First-principles data

## ordered Sr1.5Ca2.5NiS6 (space group R32)
DFT (r2SCAN) results
V/N: 22.0 A^3/atom